Computed values

monoclinic As2Te3, Mg_As, 4i lattice site, nearest-neighbour shell of 6 Te atoms, mean separation 2.88 Å by r2SCAN+rVV10 with HSE06 band edges + a hydrogenic model with r2SCAN's band mass (remark: spin-orbit coupling matters here, and is left out; this method missed its lab check) => trap level Et − Ev (-1/0) 0.00 eV, trap depth Ec − Et (-1/0) 0.76 eV
zinc-blende InAs, K_i, atoms exchanged with reservoirs of the pure elements by r2SCAN+rVV10 with HSE06 band edges (remark: a lower state may be missing; not checked against measurements) => formation energy ΔEf with the Fermi level at the center of the bandgap 0.47 eV, lowest-formation-energy charge state at midgap 1 e
elementary step cyclo[CCCHCHCHCH]* + O* -> cyclo[CCCCHCHCH]* + OH* on the Mo(321) surface by optB88-vdW//rev-vdW-DF2 (remark: not checked against measurements) => ΔrE for separately adsorbed species 0.77 eV
gas-phase reaction WOCl4(OH2) → WOCl4 + H2O by a collision-limit estimate on ωB97M(2)//PBE0-D3(BJ) (remark: not checked against measurements) => log10 of an upper bound on the high-pressure rate constant in s⁻¹ at 200 °C 9.8, log10 of an upper bound on the high-pressure rate constant in s⁻¹ at 300 °C 10.9, log10 of an upper bound on the high-pressure rate constant in s⁻¹ at 400 °C 11.7
amorphous In-Ga-Zn oxide (In:Ga:Zn = 5:1:3), H atom (of a hydroxyl; nearest O at 0.984 and 1.91 Å; its O has In at 2.18 Å (which has 6 O), In at 2.19 Å (6 O), In at 2.27 Å (5 O)) at interstitial H (charge +1; as a hydroxyl; nearest metals In at 2.3 Å, In at 2.5 Å, In at 2.6 Å, Ga at 2.6 Å and In at 3.2 Å) by HSE06 on r2SCAN geometries (remark: such values missed their lab check, which had only other elements; a learned potential made the glass) => nuclear quadrupole coupling constant C_Q of ²H 0.242 MHz, η (EFG) 0.05
amorphous InGaZnO4, Zn atom (bonded to 4 O; 2.93 Å from the defect) at interstitial H (charge +1; as a hydroxyl; nearest metals Zn at 2.4 Å, Ga at 2.5 Å, In at 2.8 Å, In at 2.9 Å and Zn at 2.9 Å) by HSE06 on r2SCAN geometries (remark: such values missed their lab check; a learned potential made the glass; includes a lasting rearrangement of the glass) => ⁶⁷Zn NMR quadrupolar coupling parameter C_Q 16.3 MHz
an isolated pair of neutral Ru and Re atoms, lowest electronic state found, relative to the separate atoms by scalar-relativistic r2SCAN (remark: not checked against measurements; lacks spin-orbit coupling, which matters here) => energy relative to the separated atoms at R = 1.8 Å -1.586 eV, energy relative to the separated atoms at R = 2 Å -2.873 eV
thermal ALD of Ru on Ru(0001) from Ru3(CO)12, then (CH3)2NNH2, doses: 10 Pa for 2 s then 100 Pa for 10 s, with 5 s purges by a mean-field microkinetic model on optB88-vdW//rev-vdW-DF2 (worse than guessing on published processes) (remark: this model missed its lab check; the model has no sink for the precursor's carbon, so any that stays limits growth; unlimited, CVD-like growth from an endless supply of gas, with solid C favoured) => net Ru growth per cycle at 100 °C 1.1 atoms/nm², net Ru growth per cycle at 200 °C 1900 atoms/nm², net Ru growth per cycle at 300 °C 220000 atoms/nm², net Ru growth per cycle at 400 °C 140000 atoms/nm²
(101) face of α-cristobalite (SiO2) bearing 4.9 single silanol groups per square nanometer, reaction O-H* + SiMe3(NMe2) → O-SiMe3* + HNMe2 (SiMe3(NMe2) = (dimethylamino)trimethylsilane), 1.63 nm² supercell, gas pressure 10 Pa by transition-state theory on rev-vdW-DF2//r2SCAN+rVV10 (remark: this method missed its lab check on sticking probabilities) => log10 of the site-normalised net rate (s⁻¹) at 150 °C, parallel reactions not considered -0.2, log10 of the site-normalised net rate (s⁻¹) at 250 °C, parallel reactions not considered -0.6, log10 of the site-normalised net rate (s⁻¹) at 350 °C, parallel reactions not considered -0.9, log10 of the site-normalised net rate (s⁻¹) at 450 °C, parallel reactions not considered -1.1
splitting of Al(CH3)3Cl* into co-products Al(CH3)2Cl* and CH3* on the (211) face of rhodium by harmonic transition-state theory on optB88-vdW//rev-vdW-DF2 (remark: the same calculation in rev-vdW-DF2 missed its lab check on barriers) => log10 of the reverse reaction rate per site in s⁻¹ at unit coverages and 300 °C -1.2
asymmetric 27.8° grain boundary (2 -8 7)/(-10 4 1) (Σ13) in fcc Cu by RPBE (remark: not checked against measurements; sensitive to the k-points) => GBE 0.67 J/m²
monoclinic HfO2 (space group P21/c, no. 14), cleavage on the (001) plane, baddeleyite structure, axes a < b < c, β = 100°, cut between atomic planes 0.21 Å apart, with O outermost on both sides, reconstructed in a cell of 5.11 × 10.36 Å by HSE06 on r2SCAN geometries (remark: not checked against measurements) => relaxed work of separation W_sep for the lowest-energy structure found with r2SCAN (both surfaces combined) 3.03 J/m²
amorphous Al2O3 with 7.2 OH per nm², surface O atom (bonded to H and 2 Al; donating an H bond to O; 2.5 Å below the adsorbate-free surface's top heavy atom) beside intact adsorbed SiCl4, coverage 0.90 per nm² by r2SCAN on r2SCAN+rVV10 geometries (remark: one small patch, and a learned potential made the glass; the surface is metastable, as it has a lower form; a bond of the surface opens) => O Bader charge (ground state) -1.57 e, Bader charge of O with the core hole (hole charge included) -0.93 e
the gas-phase reaction Zn(C2H5)Cl → ZnHCl + C2H4 by optB88-vdW//PBE0-D3(BJ) (remark: the same calculation in ωB97M-V missed its lab check on main-group barriers) => enthalpy barrier at 298 K for one step 210.8 kJ mol⁻¹
a-Si3N4 with 4.3 NH2/nm² and 4.3 NH/nm², reaction Hhfac → hfac* + H* (by O-H scission, opening one of the surface's Si-N bonds; Hhfac = hexafluoroacetylacetone (enol)), supercell area of 1.16 nm² by rev-vdW-DF2//r2SCAN+rVV10 (remark: r2SCAN+rVV10 missed its lab check on barriers; its edge-sharing tetrahedra may be unusually reactive; one patch of a glass that a learned potential made; the slab has a lower form) => activation energy from the adsorbed state 0.17 eV, TS energy relative to separated reactants -0.56 eV, maximum activation energy from any minimum along the reaction path 0.48 eV
gaseous NbH5, name: niobium pentahydride by ωB97X-D3(BJ) => Hirshfeld partial charge on niobium 0.70 e, minimum Hirshfeld charge on a single H atom -0.18 e, most positive stockholder (Hirshfeld) charge of any H atom -0.13 e